First-principles data

compound	symmetry	system	method	result
SrCaSn₂Te₄	P2/m	-	r2SCAN+SOC	intrinsic S at T = 600 K (DOS scattering model) 226 μV K⁻¹; intrinsic S at T = 900 K (DOS scattering model) 191 μV K⁻¹
Ni₂HfGa	Fm3̄m	-	r2SCAN	averaged Ni self-IFC 78 N/m; averaged Hf self-IFC 204 N/m; averaged Ga self-IFC 117 N/m
Ba₂SnSbAs	P2₁/m	n-type conduction	HSE06+SOC	900 K Seebeck coefficient when doped to 1e+18 carriers per cubic centimeter -163 μV K⁻¹; 900 K Seebeck coefficient when doped to 1e+19 carriers per cubic centimeter -212 μV K⁻¹; 900 K Seebeck coefficient when doped to 1e+20 carriers per cubic centimeter -134 μV K⁻¹
CdGa₄P₄S	R3m	-	r2SCAN+SOC	undoped electrical conductivity over relaxation time along the a axis at 900 K 0.00013 ×10¹⁸ per Ω m s; intrinsic σ/τ along c at 900 K 3.5e-05 ×10¹⁸ per Ω m s